Calculated properties

Calculations on K2PdH2F8 [P21/c] with DFT-r2SCAN yield an average volume per atom of 13.9 A^3/atom.
Calculations on C7H8Cl2Pt [C2/c] with r2SCAN+rVV10 yield an E above hull of 151 meV/atom, an E_coh of 4.62 eV/atom, a theoretical density of 3.08 g/cm^3 and an E_form (SOC) of -0.094 eV/atom.
With DFT-r2SCAN, we obtain for Rb2SrAs2O6 [C2/m] a hole band mass in a direction inclined at 4° to [001] of 0.83 m₀, a m*_h,b of 2.0 m₀ and a m_h* (4° from a*) of 4.8 m₀.
With DFT-r2SCAN, we obtain for CaMg2Al [Cmcm] an elastic modulus c11 of 75.6 GPa, an elastic modulus c12 of 20.5 GPa, an elastic modulus c13 of 33.9 GPa, an elastic modulus c22 of 80.5 GPa, an elastic modulus c23 of 16.8 GPa and an elastic modulus c33 of 52.2 GPa.
Calculations on Ba3O2Br [P21/m] with r2SCAN+rVV10 yield an average Bader volume of Ba of 38.0 Å³, an average Bader volume of O of 21.1 Å³ and an average Bader volume of Br of 43.6 Å³.
Calculations on HfTiAuN [Cmcm] with DFT-r2SCAN yield a Hf 5d orbital occupancy per atom of 2.9, a hafnium 5d band centre (filled states only, Fermi level at zero) of -3.15 eV, a Ti 3d orbital occupancy per atom of 2.7, a titanium 3d band centre (filled states only, Fermi level at zero) of -2.66 eV, an Au 5d orbital occupancy per atom of 9.5 and a gold 5d band centre (filled states only, Fermi level at zero) of -5.25 eV.
With DFT-r2SCAN, we obtain for 119Sn Mössbauer spectroscopy of La6FeSn2 [P-62m] a δ(Sn) relative to CaSnO3 or SnO2 of 1.84 mm/s, a Sn quadrupole splitting of 0.06 mm/s, a V_zz(Sn) of -0.73 ×10²¹ V/m² and a tin electric field gradient (EFG) asymmetry parameter of 0.49.
With DFT-r2SCAN, we obtain for K2UOs3O12 [C2] a magnitude of the spin contribution to the osmium magnetic moment in the presence of SOC of 0.59 μB.